According to DFT-HSE06, interstitial oxygen near the 4H-SiC(11-20)/SiO2 interface (7.4 Å into the 4H-SiC from interface 2, bonded to 1 C + 2 Si at charge +2, bonded to 4 Si at charge -2) (remark: one site in one model; one charge is only metastable; this method missed its lab check; includes rebonding) has a vertical level above valence band of 4H-SiC (charge +2 to +1) of 0.24 eV, a relaxation energy after the vertical transition (charge +2 to +1) of 0.53 eV and a mass-weighted displacement ΔQ between the charge states (+2/+1) of 13.9 amu^½ Å.